Zn3SSe2 in I-4m2, uniaxially strained by -3% along [001]; r2SCAN; calculated lowest direct band-gap energy E_dir: 2.097 eV